Computed values

Crystal	Case	Theory	Remark	log10 of the ratio of the uptake rate on Mo(110) to that on SiO<sub>2</sub> at 250 °C	log10 of the ratio of the uptake rate on Mo(110) to that on SiO<sub>2</sub> at 400 °C	log10 of the ratio of the uptake rate on Mo(110) to that on SiO<sub>2</sub> at 550 °C
pair of bare Mo(110) and, as its reference, amorphous SiO<sub>2</sub> with 4.1 OH/nm²	initial uptake of MoOCl4 after the inhibitor acetylacetone (enol) (100 Pa; a layer with a one-molecule gap in each cell wherever it stays), precursor pressure at the surface 10 Pa	transition-state theory on rev-vdW-DF2//r²SCAN+rVV10 (no better than guessing on published processes)	this method missed its lab check on sticking probabilities; first steps on ideal surfaces, not a film's selectivity; one patch of a glass that a learned potential made; the slab has a lower form; this approach missed its lab check on selectivity; uptake on Mo(110) may be too high	2.3	2.9	3.2